We ran PET-OMAD-S (machine-learned potential) on Pd2AuAl (space group P4/mmm) and found that its Hill-averaged shear modulus G_H is 46.65 GPa, its isotropic Young's modulus in the Voigt–Reuss–Hill (VRH) scheme is 128.1 GPa, its elastic constant C11 is 220.2 GPa, its elastic constant C12 is 130.0 GPa, its elastic constant C13 is 154.7 GPa and its elastic constant C33 is 195.1 GPa.
When Ge2Te5 (space group C2/m) is calculated with PET-MAD-S 1.6 (machine-learned potential), the bulk modulus K is 17 GPa.
We ran MACE-MPA-0 (machine-learned potential) on rhombohedral ordered Hf₀.₂₅Zr₀.₇₅O₂ (space group #166) and found that its bulk modulus K is 235 GPa.
We ran PBEsol on rhombohedral Co₂RuAl₄ (space group #160) and found that its spin polarisation of the electronic states near the Fermi level is -0.90 % and its highest spin magnetic moment among all atomic sites is 0.505 μB.
When tetragonal PtCo₈ (space group #139) is calculated with LDA, the density of electronic states g(E) within roughly 0.2 eV on either side of the Fermi level is 1.159 states/eV per atom, the spin polarisation of the electronic states near the Fermi level is -66.35 % and the highest spin magnetic moment among all atomic sites is 1.678 μB.
We ran G0W0+BSE on monoclinic phenyl cyanide (space group #7) and found that its ground-state direct-exciton binding energy is 2.317 eV, its spectral position of the lowest-energy bright exciton is 4.777 eV and its n at 589 nm including e–h interaction is 1.763.
When C5H12Te4 (space group I-4) is calculated with rVV10, the elastic constant C33 is 17.19 GPa, the elastic constant C44 is 0.94 GPa and the ν_H is 0.407.
We ran PBEsol on L12 TiCo3 (space group Pm-3m) (+1.5% uniaxial strain along [111]) and found that its ⟨v_F⟩ is 2.313 10⁵ m/s, its highest spin magnetic moment among all atomic sites is 1.018 μB, its energy relative to the unstrained structure is 2.191 meV/atom and its σ_uniaxial (tensile > 0) is 4.643 GPa.
We ran r2SCAN on rhombohedral Fe₂RuB₃ (space group #155) and found that its a is 4.711 angstrom, its c lattice constant is 8.207 angstrom, its ρ_calc is 7.745 g cm⁻³ and its mean nearest-neighbour distance is 2.042 angstrom.
When orthorhombic Cs₄Ca₂Cl₄IBr₃ (space group #38) is calculated with LDA, the electron effective mass is 0.35 m_0.
When tetragonal Pd₆AuCu (space group #123) (-2.4% [001] uniaxial strain) is calculated with MACE-MPA-0 (machine-learned potential), the energy relative to the unstrained structure is 1.916 meV/atom and the σ_uniaxial (tensile > 0) is -1.574 GPa.
When monoclinic Cu₃Al₂GaSe₆ (space group #5) is calculated with r²SCAN+D3(BJ)-ATM, the electron effective mass is 0.23 m_0.